## amorphous HfO2 surface with an OH density of 6.7 nm⁻², reaction Mo(NMe2)4 → Mo(NMe2)3* + NMe2* (Mo(NMe2)4 = tetrakis(dimethylamido)molybdenum), supercell area of 1.19 nm²
HSE06-D3(BJ)//r2SCAN+rVV10 results
remark: not checked against measurements; one patch of a glass that a learned potential made; other bonds change too
reaction energy to the adsorbed products relative to the separated reactants (annealed surface): -0.21 eV

## bare (110) face of copper, reaction MoO2Cl2 → MoO2Cl* + Cl* at a full inhibitor layer of butanethiol (bound by BuSH → C4H9S* + ½ H2; 5.6 per nm²), supercell area of 1.08 nm²
r2SCAN+rVV10 results
remark: not checked against measurements; the inhibitors move aside, over an unknown barrier
adsorbed-product state energy with respect to the isolated reactants: -0.73 eV

## β-Si3N4(0001) with 6.0 OH and 6.0 NH per nm², carrying the product of O-H* + Mo(C6H6)2 → O-Mo(C6H6)(C6H6·H)*, reaction Mo(C6H6)(C6H6·H)* + H2 → Mo(C6H6·H)(H2)* + C6H6 (with the co-reactant's H-H bond parted), supercell area of 1.50 nm²
r2SCAN+rVV10 results
remark: not checked against measurements; the slab has a lower form
adsorbed-product state energy with respect to the isolated reactants: 0.03 eV
reaction energy from the separated reactants to the separated products: 0.39 eV
product desorption energy: 0.36 eV

## amorphous Al2O3 with 7.2 F per nm², reaction [C6H6N]H* + Hf(NMe2)4 → [C6H6N]Hf(NMe2)3* + HNMe2 (Hf(NMe2)4 = tetrakis(dimethylamido)hafnium) at a full inhibitor layer of aniline (bound by aniline → aniline*; 0.9 per nm²), 1.11 nm² cell
r2SCAN+rVV10 results
remark: not checked against measurements; one patch of a glass that a learned potential made; the slab has a lower form
adsorbed-product state energy with respect to the isolated reactants: -1.59 eV
reaction energy from the separated reactants to the separated products: -0.67 eV

## dehydrated surface of amorphous SiO2 bearing strained, exposed Si centers and 1.4 free OH groups per square nanometer, reaction O-H* + Hf(NMe2)4 → O-Hf(NMe2)3* + HNMe2 (Hf(NMe2)4 = tetrakis(dimethylamido)hafnium) at a full inhibitor layer of aniline (bound by aniline → C6H6N* + H*; 1.4 per nm²), supercell area of 1.45 nm²
rev-vdW-DF2//r2SCAN+rVV10 results
remark: not checked against measurements; one patch of a glass that a learned potential made; the slab has a lower form
adsorbed-product state energy with respect to the isolated reactants: -1.47 eV
reaction energy from the separated reactants to the separated products: -1.33 eV

## bare (100) face of TiN, reaction [C6H6N]* + GaMe3 → Me* + [C6H6N]GaMe2 (GaMe3 = trimethylgallium) at a full inhibitor layer of aniline (bound by aniline → C6H6N* + ½ H2; 4.5 per nm²), supercell area of 1.78 nm²
rev-vdW-DF2//r2SCAN+rVV10 results
remark: not checked against measurements
adsorbed-product state energy with respect to the isolated reactants: 1.66 eV
reaction energy from the separated reactants to the separated products: 1.36 eV

## bare (110) face of tungsten, reaction C6H9* + H2 → BuCCH + H* at a full inhibitor layer of 1-hexyne (bound by BuCCH → C6H9* + ½ H2; 5.4 per nm²), supercell area of 1.48 nm²
optB88-vdW//r2SCAN+rVV10 results
remark: r2SCAN+rVV10 missed its lab check on layers' densities and losses
adsorbed-product state energy with respect to the isolated reactants: -1.24 eV
reaction energy from the separated reactants to the separated products: 2.66 eV
reaction energy from the separated reactants to the separated products, with the surface annealed: 2.43 eV
product desorption energy: 3.91 eV

## bare NiAl(110), reaction MoO2Cl2 → MoOCl2* + O* at a full inhibitor layer of aniline (bound by aniline → C6H6N* + ½ H2; 4.3 per nm²), 0.92 nm² cell
rev-vdW-DF2//r2SCAN+rVV10 results
remark: not checked against measurements; the inhibitors move aside, over an unknown barrier
adsorbed-product state energy with respect to the isolated reactants: -0.90 eV

## Mo(110) with a (2×1) overlayer of 0.5 ML O in threefold hollow sites, reaction HfCl4 → HfCl3* + Cl* at a full inhibitor layer of (dimethylamino)trimethylsilane (bound by SiMe3(NMe2) → SiC3H9* + C2H6N*; 1.1 per nm²), supercell area of 1.82 nm²
r2SCAN+rVV10 results
remark: not checked against measurements
adsorbed-product state energy with respect to the isolated reactants: -1.65 eV

## bare (0001) face of ruthenium, reaction Ru(tmm)(CO)3 → C7H5O3Ru* + H* (by C-H scission; Ru(tmm)(CO)3 = tricarbonyl(trimethylenemethane)ruthenium) at a full inhibitor layer of pinacolborane (bound by HBpin → BC6H12O2* + ½ H2; 2.5 per nm²), supercell area of 1.57 nm²
rev-vdW-DF2//r2SCAN+rVV10 results
remark: not checked against measurements; the inhibitors move aside, over an unknown barrier
adsorbed-product state energy with respect to the isolated reactants: 0.64 eV

## hydroxylated monoclinic ZrO2(-111), with 4.5 bridging OH per nm², carrying the product of Mo(PhEt)2 → Mo(PhEt)* + PhEt, reaction Mo(PhEt)* + H2 → Mo(H2)* + PhEt (with the co-reactant's H-H bond parted), 1.33 nm² cell
ωB97M-V//r2SCAN+rVV10 results
remark: not checked against measurements; the precursor's own reaction is doubtful
reaction energy from the separated reactants to the separated products: 1.70 eV
reaction energy from the separated reactants to the separated products, with the surface annealed: 1.59 eV

## amorphous MoO3 surface bearing 4.1 OH groups per square nanometer, a model of the native oxide on Mo metal, reaction [C4H9O3P]H* + Ru(EtCp)2 → [C4H9O3P]Ru(EtCp)* + EtCpH (Ru(EtCp)2 = bis(ethylcyclopentadienyl)ruthenium) at a full inhibitor layer of butylphosphonic acid (bound by BuPO3H2 + OH* → PC4H10O3* + H2O; 3.4 per nm²), supercell area of 1.46 nm²
r2SCAN+rVV10 results
remark: not checked against measurements; a structure isn't fully relaxed; may be too low, as electrons probably enter the slab's coarsely sampled conduction band; one patch of a glass that a learned potential made
adsorbed-product state energy with respect to the isolated reactants: 0.69 eV

## Si0.5Ge0.5(100)-(2×1), with one H on each dimer atom, reaction Ge-H* + Si3H8 → Ge-SiH(SiH3)2* + H2, 1.22 nm² cell
ωB97M-V//r2SCAN+rVV10 results
remark: not checked against measurements; one random arrangement of the alloy
adsorbed-product state energy with respect to the isolated reactants: -0.72 eV
reaction energy from the separated reactants to the separated products: -0.62 eV
product desorption energy: 0.10 eV

## bare (0001) face of cobalt, reaction HfCp2Me2 → C12H15Hf* + H* (by C-H scission; HfCp2Me2 = bis(cyclopentadienyl)dimethylhafnium), supercell area of 0.84 nm²
rev-vdW-DF2//r2SCAN+rVV10 results
remark: not checked against measurements; other bonds change too
adsorbed-product state energy with respect to the isolated reactants: -1.57 eV